Simulation summary

Pd₃Cu₁₂Au (space group P4/mmm), 197Au Mössbauer spectrum by r2SCAN meta-GGA -> nuclear quadrupole splitting of Au -0.13 mm/s
Te-Se-Ge glass (29 at.% Se and 5 at.% Ge, balance Te) by r2SCAN meta-GGA -> ε_s 21.680
Pd₂AuZn₄ (space group I4/mmm), 197Au Mössbauer spectrum by r2SCAN meta-GGA -> nuclear quadrupole splitting of Au 1.69 mm/s, principal EFG component V_zz at the Au site 16.0 ×10²¹ V/m², Au quadrupolar asymmetry parameter η_Q 0.00
PdPtAuSn (space group I4̄m2) by r2SCAN meta-GGA -> principal EFG component V_zz at the Au site -11.9 ×10²¹ V/m², Au quadrupolar asymmetry parameter η_Q 0.00, magnitude of the Au quadrupole coupling constant 158 MHz, highest Au NQR frequency 78.8 MHz
MgZnGa₅ (space group P4/mmm) by r2SCAN meta-GGA -> elastic modulus c44 3.9 GPa
R-3m RbYS2(0001) on P-3m1 BaMg2Bi2(0001) by r2SCAN+rVV10 with HSE06 band edges (remark: this method missed its lab check) -> valence band step from BaMg₂Bi₂ to RbYS₂ 0.05 eV
LaSbOSe₂ (space group P4/nmm) by r2SCAN+rVV10 -> luminous transmittance of a 10 nm thick film 40 %
Ag₂MnGeTe₄ (space group I4̄2m) by r2SCAN+rVV10 -> 298 K rms displacement ⟨u_c²⟩^(1/2) of silver atoms 0.187 Å, rms displacement of Ag perpendicular to c at 298 K 0.195 Å, 298 K rms displacement ⟨u_c²⟩^(1/2) of manganese atoms 0.166 Å, rms displacement of Mn perpendicular to c at 298 K 0.142 Å, 298 K rms displacement ⟨u_c²⟩^(1/2) of germanium atoms 0.119 Å, rms displacement of Ge perpendicular to c at 298 K 0.123 Å
Nb₂VSe₂S₄ (space group P3m1) by r2SCAN + spin-orbit coupling -> orbital moment of V for a-axis magnetisation 0.005 Bohr magnetons
Ba₂IrO₅ (space group Pnma) by r2SCAN + spin-orbit coupling -> MAE density 1.31 MJ/m³, MCA energy 0.98 meV per magnetic atom
R-3m GeSb2Te4(0001) on R-3 YI3(0001) by r2SCAN+rVV10 with HSE06 band edges (remark: this method missed its lab check) -> conduction band step from YI₃ to GeSb₂Te₄ -1.12 eV
Li₃Pt₃O₈ (space group R3̄m) by r2SCAN meta-GGA -> E_hull 0.0 meV per atom, cohesive energy 4.35 eV atom⁻¹, D(E_F) 0.05 per eV per atom, bare Sommerfeld coefficient 1.8 mJ/(mol K²), ρ 8.01 g/cm^3, formation energy with SOC -1.197 eV atom⁻¹
K₄AuO₄ (space group I4/m), 197Au Mössbauer spectrum by r2SCAN meta-GGA -> nuclear quadrupole splitting of Au 0.96 mm/s, principal EFG component V_zz at the Au site 9.06 ×10²¹ V/m², Au quadrupolar asymmetry parameter η_Q 0.00
CuInCr4Se8 (space group F-43m), neutral Cr vacancy, Cr-rich by r2SCAN meta-GGA (remark: ends as In on Cr's site, 4.4 Å from a vacancy of In) -> ΔE_f 3.18 eV
La4IrAsTe2 (space group P2/m) by r2SCAN+rVV10 -> elastic modulus c46 -8.4 GPa
K₆Si₂O₇ (space group P2₁/c), T/K = 300 by r2SCAN meta-GGA -> phonon thermal conductivity along the a axis 1.1 W/(m·K), b-axis lattice thermal conductivity 1.1 W/(m·K), lattice thermal conductivity along [001] 0.98 W/(m·K)
Sb₂SeS₂ (space group C2/m) by HSE06 + spin-orbit coupling -> intrinsic Seebeck coefficient at 600 K -278 uV/K
Ba₆Ge₂N (space group P2₁/c) by r2SCAN meta-GGA -> density of states effective mass for electrons 1.5 m_0, conduction band effective density of states N_c at 300 K 4.8e+19 per cm³, energy separation to the next conduction band of the same spin 0.06 eV, hole effective mass m_h* 1.6 m_0, DOS effective mass m*_DOS (holes) 3.3 m_0, VB effective density of states at 300 K 1.5e+20 per cm³
Se-As-Ge-Ga glass (26 at.% As, 26 at.% Ge and 17 at.% Ga, balance Se) by r2SCAN with HSE06's shift (remark: a learned potential made the glass; this method failed a lab check: Tauc gap, between like materials) -> theoretical optical gap E_opt from Tauc extrapolation 0.762 eV
MoNi₈Ir₂ (space group P1̄), 193Ir Mössbauer spectrum by r2SCAN meta-GGA -> nuclear quadrupole splitting of Ir -0.87 mm/s, principal EFG component V_zz at the Ir site -5.41 ×10²¹ V/m², Ir quadrupolar asymmetry parameter η_Q 0.54
Pmmn TaNi3(010) on I41/amd NbBO4(110) by r2SCAN+rVV10 -> interface dipole potential -1.89 eV
SrZnSi (space group P6₃/mmc), electron transport by r2SCAN + spin-orbit coupling (remark: The undoped crystal's own electrons and holes change the coefficient by 10 μV/K or more up to 10²¹ per cm³ at 300 K, up to 10²¹ at 600 K and up to 10²¹ at 900 K, and the second set's often at heavier doping and lower temperature too. Those values hang on the overlap, and on giving electrons and holes the same relaxation time. r2SCAN can close a real gap. HSE06 gives these bands no gap) -> thermopower at 900 K for a doping level of 1e+18 cm⁻³ -7 uV/K, thermopower at 900 K for a doping level of 1e+19 cm⁻³ -8 uV/K
Bi2Te3-type indium(III) telluride (space group R3̄m), electron transport by HSE06 + spin-orbit coupling -> thermopower at 900 K for a doping level of 1e+18 cm⁻³ 8 uV/K, thermopower at 900 K for a doping level of 1e+19 cm⁻³ 8 uV/K, thermopower at 900 K for a doping level of 1e+20 cm⁻³ 7 uV/K
amorphous SnO2, Ni on Sn's site by HSE06 hybrid DFT (remark: this method missed its lab check; a learned potential made the glass; often inside a band) -> standard deviation of the vertical -1 → -2 trap level above the valence band edge, taken over sites 0.39 eV
FePdO₄ (space group I4₁md) by r2SCAN meta-GGA -> Curie–Weiss temperature 302 K
Sr3In5 (space group Cmcm) by r2SCAN + spin-orbit coupling (remark: The undoped crystal's own electrons and holes change the coefficient by 10 μV/K or more up to 10²¹ per cm³ at 300 K, up to 10²¹ at 600 K and up to 10²¹ at 900 K, and the second set's often at heavier doping and lower temperature too. Those values hang on the overlap, and on giving electrons and holes the same relaxation time. r2SCAN can close a real gap. HSE06 gives these bands no gap) -> Seebeck coefficient along a at zero doping and T = 300 K 2 uV/K, undoped thermopower at 600 K with ∇T along b 6 uV/K
Y₂MoCrC₃ (space group Cm) by r2SCAN meta-GGA -> D_sw 453 meV Å², exchange stiffness constant 1.7 pJ/m
FePt₉Zn₂ (space group P4/mmm) by r2SCAN + spin-orbit coupling -> μ_orb of Fe (spins ∥ c) 0.058 Bohr magnetons, Fe orbital moment for magnetization along [110] 0.055 Bohr magnetons
Cu₂ZnGeSe₂S₂ (space group Fmm2) by HSE06 + spin-orbit coupling -> Seebeck coefficient along a at zero doping and T = 600 K -99 uV/K, Seebeck coefficient along a at zero doping and T = 900 K -64 uV/K, undoped thermopower at 600 K with ∇T along b -932 uV/K, undoped thermopower at 900 K with ∇T along b -616 uV/K, thermopower S (undoped, c direction, 600 K) -604 uV/K, thermopower S (undoped, c direction, 900 K) -373 uV/K
Lu2Ru1.5Sn0.5O7 (space group Fd-3m), random alloy by r2SCAN meta-GGA -> energy of mixing 6.5 meV per atom, regular-solution coefficient of the mixing energy 0.192 eV per shared site, net spin magnetic moment per atom 0.00 μB/atom
trigonal tellurium by optB86b-vdW -> theoretical smallest direct gap 0.10 eV [experimental value: band gap = 0.34 eV (hexagonal)]
ScNbCo₂ (space group P4/mmm) by r2SCAN + spin-orbit coupling -> orbital moment of Sc for a-axis magnetisation -0.008 Bohr magnetons, orbital moment of Nb for a-axis magnetisation 0.010 Bohr magnetons